An O atom (bonded to C, and to Zn of the surface) of intact adsorbed HCOOH on bare wurtzite ZnO(10-10) (coverage 0.75 per nm²) was studied in HSE06 ΔSCF on r2SCAN+rVV10 geometries (remark: at best metastable, as a reacted form is lower), where its E_B(O 1s) (adsorbate-free surface E_vac = 0, calibrated to one experimental line) equals 536.00 eV and its O 1s CLS relative to the substrate component equals 0.62 eV.
An O atom (in C4H10AlO; bonded to C and Al, and to Ga of the surface) of reacted AlMe2(OiPr) (split into C4H10AlO (on Ga and N) and CH3 (on Ga)) on bare GaN(10-10) (coverage 1.01 per nm²) was studied in r2SCAN ΔSCF on r2SCAN+rVV10 geometries (remark: its lab check passed, but had no case like this; other products may be lower), where its E_B(O 1s) (adsorbate-free surface E_vac = 0, calibrated to one experimental line) equals 536.99 eV.
An O atom (bonded to C and Si, and to Ru of the surface; one of 2 alike) of intact adsorbed (3-aminopropyl)triethoxysilane on bare (0001)-oriented ruthenium surface (adsorbed at an areal density of 0.63/nm²) was studied in RPBE ΔSCF on r2SCAN+rVV10 geometries (remark: its lab check passed, but had no case like this), where its O 1s binding energy (referenced to the Fermi level, calibrated to one measured line) equals 532.78 eV.
An O atom (in C5MoO5; bonded to C; O-C 1.16 Å; one of 3 alike) of reacted Mo(CO)6 (split into C5MoO5 (on Pd) and CO (on Pd)) on bare (111)-oriented palladium surface (adsorbed at an areal density of 0.95/nm²) was studied in PBEsol ΔSCF on r2SCAN+rVV10 geometries (remark: its lab check passed, but had no case like this; other products may be lower), where its O 1s binding energy (referenced to the Fermi level, calibrated to one measured line) equals 531.31 eV.
A surface O atom (bonded to Zr, and to Ta of the adsorbate; 0.1 Å below the adsorbate-free surface's top heavy atom) beside intact adsorbed TaCl5 on hydroxylated monoclinic ZrO2(-111), with 4.5 bridging OH per nm² (coverage 0.75 per nm²) was studied in HSE06 ΔSCF on r2SCAN+rVV10 geometries (remark: its lab check passed, but had no case like this; a bond of the surface opens), where its E_B(O 1s) (adsorbate-free surface E_vac = 0, calibrated to one experimental line) equals 535.01 eV and its O 1s CLS relative to the substrate component equals 0.38 eV.
Within r2SCAN ΔSCF on r2SCAN+rVV10 geometries, a surface O atom (bonded to Ir, and to C and Ir of the adsorbate; 0.8 Å above the adsorbate-free surface's top heavy atom) beside intact adsorbed (1,3-cyclohexadiene)(methylcyclopentadienyl)iridium on (111) surface of iridium with 25% of its fcc hollows occupied by oxygen in a 2×2 superstructure (adsorbed at an areal density of 0.98/nm²) (remark: its lab check passed, but had no case like this; partly dissociated, with a bond stretched by over 18%; a bond of the surface opens) is found to have an O 1s binding energy (referenced to the Fermi level, calibrated to one measured line) of 530.59 eV.
Within r2SCAN ΔSCF on r2SCAN+rVV10 geometries, an O atom (bonded to Mo, and to Ta of the surface) of intact adsorbed MoOCl4 on TaN(100) (cubic, clean, distorted) (adsorbed at an areal density of 0.65/nm²) (remark: its lab check passed, but had no case like this; the thin slab distorts; the surface is metastable, as it has a lower form; partly dissociated, with a bond stretched by over 18%; the slab is probably too thin, so it may be 0.4 eV off; at best metastable, as a reacted form is lower) is found to have an O 1s binding energy (referenced to the Fermi level, calibrated to one measured line) of 529.74 eV.
Within RPBE ΔSCF on r2SCAN+rVV10 geometries, an O atom (bonded to C and Sn, and to 2 Cu of the surface) of intact adsorbed Sn(OMe)4 on bare (111)-oriented copper surface (adsorbed at an areal density of 1.14/nm²) (remark: its lab check passed, but had no case like this; partly dissociated, with a bond stretched by over 18%) is found to have an O 1s binding energy (referenced to the Fermi level, calibrated to one measured line) of 530.62 eV.